the reaction C2H5* → CH3* + CH2* on Co/Si-terminated CoSi2(110) was studied in r²SCAN+rVV10//rev-vdW-DF2 (remark: not checked against measurements), where its reaction energy at infinite separation of the adsorbed species equals -0.39 eV.
Within rev-vdW-DF2, the reaction Al(Me-amd)(CH3)* → Al(Me-amd)* + CH3* on Al-terminated NiAl(100) (Me-amd: N,N'-dimethylacetamidinate) (remark: this method puts whole depositions too far uphill) is found to have a reaction energy at infinite separation of the adsorbed species of -0.03 eV.
Within rev-vdW-DF2, AlCl* -> Al* + Cl* on Al/Ru-terminated RuAl (110) (remark: this method puts whole depositions too far uphill) is found to have a reaction energy at infinite separation of the adsorbed species of 0.32 eV.
Within rev-vdW-DF2, the reaction CH3OH* + Cl* → CH3O* + HCl* on Mo(110) precovered with 5.3 Cl per nm² (1.12 nm² cell) (remark: not checked against measurements; the layer rearranges into a higher form than its reference, and a lower one may exist; an adsorbed state may be short-lived) is found to have a reaction energy at infinite separation of the adsorbed species of 0.69 eV.
Within RPBE//rev-vdW-DF2, the reaction HCHO* → HCO* + H* on Rh(111) precovered with 11.9 F per nm² (1.01 nm² cell) (remark: not checked against measurements; an adsorbed state may be short-lived) is found to have a reaction energy at infinite separation of the adsorbed species of 1.44 eV.
The reaction SbH2* → SbH* + H* (decomposition of an adsorbed fragment; the group's H moves to a surface Si atom that is three or more bonds from its site, and its Sb atom bonds to a surface Si atom that is bonded to its site) at the two atoms of one dimer (Si-SbH2 and Si-H) on otherwise adsorbate-free Si(001)-(2×1) (2.36 nm² supercell) was studied in HSE06-D3(BJ)//r²SCAN+rVV10 (remark: not checked against measurements; a bare dimer is flat rather than buckled in some state), where its reaction energy (negative = exothermic) equals -0.31 eV and its reaction energy to the product, at the best site found equals -1.31 eV.